{"compound": "Se", "space_group": "P3121", "system": "+2% uniaxial strain along [0001], other dimensions held", "method": "optB88-vdW", "energy relative to the unstrained cell [meV/atom]": 2.690, "uniaxial stress, positive in tension [GPa]": 1.612}
{"compound": "rutile TiO2", "system": "-0.75% biaxial strain in the (001) plane", "method": "MACE-MPA-0+D3(BJ) (machine-learned potential)", "energy relative to the unstrained cell [meV/atom]": 1.282, "mean in-plane stress, positive in tension [GPa]": -2.640}
{"compound": "beta-TeO3", "system": "-4.5% biaxial strain in the (0001) plane, other dimensions held", "method": "PBEsol", "energy relative to the unstrained cell [meV/atom]": 33.32, "mean in-plane stress, positive in tension [GPa]": -10.98}
{"compound": "HfPtS2Te2", "system": "2D sheet, +1.5% uniaxial strain along a shortest lattice vector, other dimensions held", "method": "PBE", "energy relative to the unstrained cell [meV/atom]": 1.653, "uniaxial stress, positive in tension [N/m]": 0.862}
{"compound": "rhombohedral Pb4SnSe5", "space_group": "#166", "system": "-1% biaxial strain in the (0001) plane", "method": "GFN1-xTB (tight binding)", "energy relative to the unstrained cell [meV/atom]": 1.370, "mean in-plane stress, positive in tension [GPa]": -0.870}
{"compound": "trigonal Ga3Al3As5Sb", "space_group": "#156", "system": "-1% biaxial strain in the (0001) plane", "method": "PBEsol", "energy relative to the unstrained cell [meV/atom]": 2.258, "mean in-plane stress, positive in tension [GPa]": -1.546}
{"compound": "cubic Ba2BiTaO6", "space_group": "#225", "system": "+1.6% biaxial strain in the (001) plane, other dimensions held", "method": "PBE", "energy relative to the unstrained cell [meV/atom]": 7.127, "mean in-plane stress, positive in tension [GPa]": 4.540}
{"compound": "monoclinic Bi4AsTe4I", "space_group": "#12", "system": "+3% biaxial strain in the (100) plane, other dimensions held", "method": "PBE+D3", "energy relative to the unstrained cell [meV/atom]": 15.80, "mean in-plane stress, positive in tension [GPa]": 2.289}